Calculated properties

Compound & Symmetry & Theory & Result \\
\hline
tetragonal ScFeTeO$_6$ & P4$_2$nm, No. 102 & r²SCAN+U & single-axis rms displacement u$_{rms}$ (Fe, 0 K) 0.039 angstrom; single-axis rms displacement u$_{rms}$ (Sc, 0 K) 0.040 angstrom; single-axis rms displacement u$_{rms}$ (Te, 0 K) 0.027 angstrom; single-axis rms displacement u$_{rms}$ (O, 0 K) 0.054 angstrom \\
Bi2GeSe4 & R3m & r²SCAN+rVV10 & single-axis rms displacement u$_{rms}$ (Bi, 0 K) 0.037 angstrom; single-axis rms displacement u$_{rms}$ (Ge, 0 K) 0.050 angstrom; single-axis rms displacement u$_{rms}$ (Se, 0 K) 0.046 angstrom \\
hexagonal Am$_4$OBr$_6$ & P6$_3$mc, No. 186 & r²SCAN+rVV10 & single-axis rms displacement u$_{rms}$ (Am, 0 K) 0.037 angstrom; single-axis rms displacement u$_{rms}$ (O, 0 K) 0.060 angstrom; single-axis rms displacement u$_{rms}$ (Br, 0 K) 0.050 angstrom \\
Mg2ZnN2 & I4/mmm & DFT-r2SCAN & single-axis rms displacement u$_{rms}$ (Mg, 0 K) 0.051 angstrom; single-axis rms displacement u$_{rms}$ (Zn, 0 K) 0.043 angstrom; single-axis rms displacement u$_{rms}$ (N, 0 K) 0.055 angstrom \\
CrB-type NiHf & - & DFT-r2SCAN & single-axis rms displacement u$_{rms}$ (Hf, 0 K) 0.031 angstrom; single-axis rms displacement u$_{rms}$ (Ni, 0 K) 0.043 angstrom \\
hexagonal VNb$_4$S$_8$ & P6$_3$/mmc, No. 194 & DFT-r2SCAN & single-axis rms displacement u$_{rms}$ (Nb, 0 K) 0.033 angstrom; single-axis rms displacement u$_{rms}$ (V, 0 K) 0.041 angstrom; single-axis rms displacement u$_{rms}$ (S, 0 K) 0.045 angstrom \\
tetragonal Ba$_3$GeO$_5$ & P4/ncc, No. 130 & DFT-r2SCAN & single-axis rms displacement u$_{rms}$ (Ba, 0 K) 0.038 angstrom; single-axis rms displacement u$_{rms}$ (Ge, 0 K) 0.037 angstrom; single-axis rms displacement u$_{rms}$ (O, 0 K) 0.068 angstrom \\
tetragonal Ga$_5$CuSe$_8$ & P$\bar{4}$2m, No. 111 & DFT-r2SCAN & single-axis rms displacement u$_{rms}$ (Cu, 0 K) 0.054 angstrom; single-axis rms displacement u$_{rms}$ (Ga, 0 K) 0.044 angstrom; single-axis rms displacement u$_{rms}$ (Se, 0 K) 0.043 angstrom \\
monoclinic W$_2$LuCsO$_8$ & P2/c, No. 13 & DFT-r2SCAN & single-axis rms displacement u$_{rms}$ (Cs, 0 K) 0.048 angstrom; single-axis rms displacement u$_{rms}$ (Lu, 0 K) 0.030 angstrom; single-axis rms displacement u$_{rms}$ (W, 0 K) 0.029 angstrom; single-axis rms displacement u$_{rms}$ (O, 0 K) 0.058 angstrom \\
orthorhombic HfScAgS$_4$ & Imma, No. 74 & DFT-r2SCAN & single-axis rms displacement u$_{rms}$ (Ag, 0 K) 0.047 angstrom; single-axis rms displacement u$_{rms}$ (Sc, 0 K) 0.049 angstrom; single-axis rms displacement u$_{rms}$ (Hf, 0 K) 0.035 angstrom; single-axis rms displacement u$_{rms}$ (S, 0 K) 0.050 angstrom \\
tetragonal HfSiS & P4/nmm, No. 129 & DFT-r2SCAN & single-axis rms displacement u$_{rms}$ (Hf, 0 K) 0.028 angstrom; single-axis rms displacement u$_{rms}$ (Si, 0 K) 0.045 angstrom; single-axis rms displacement u$_{rms}$ (S, 0 K) 0.044 angstrom \\
hexagonal ordered Ba$_{0.25}$Ca$_{0.75}$Se & P6$_3$/mmc, No. 194 & r²SCAN+rVV10 & single-axis rms displacement u$_{rms}$ (Ba, 0 K) 0.038 angstrom; single-axis rms displacement u$_{rms}$ (Ca, 0 K) 0.052 angstrom; single-axis rms displacement u$_{rms}$ (Se, 0 K) 0.044 angstrom \\
orthorhombic LuSeO$_3$Cl & Pnma, No. 62 & DFT-r2SCAN & single-axis rms displacement u$_{rms}$ (Lu, 0 K) 0.032 angstrom; single-axis rms displacement u$_{rms}$ (Se, 0 K) 0.040 angstrom; single-axis rms displacement u$_{rms}$ (Cl, 0 K) 0.064 angstrom; single-axis rms displacement u$_{rms}$ (O, 0 K) 0.064 angstrom \\
PtSiS & Pca21 & DFT-r2SCAN & single-axis rms displacement u$_{rms}$ (Pt, 0 K) 0.026 angstrom; single-axis rms displacement u$_{rms}$ (Si, 0 K) 0.043 angstrom; single-axis rms displacement u$_{rms}$ (S, 0 K) 0.043 angstrom \\
monoclinic Ba$_2$CoB$_2$O$_6$ & C2/m, No. 12 & r²SCAN+U & single-axis rms displacement u$_{rms}$ (Ba, 0 K) 0.037 angstrom; single-axis rms displacement u$_{rms}$ (Co, 0 K) 0.043 angstrom; single-axis rms displacement u$_{rms}$ (B, 0 K) 0.053 angstrom; single-axis rms displacement u$_{rms}$ (O, 0 K) 0.061 angstrom \\
rhombohedral CaTi$_4$As$_6$O$_{24}$ & R$\bar{3}$, No. 148 & DFT-r2SCAN & single-axis rms displacement u$_{rms}$ (Ca, 0 K) 0.059 angstrom; single-axis rms displacement u$_{rms}$ (Ti, 0 K) 0.040 angstrom; single-axis rms displacement u$_{rms}$ (As, 0 K) 0.036 angstrom; single-axis rms displacement u$_{rms}$ (O, 0 K) 0.062 angstrom \\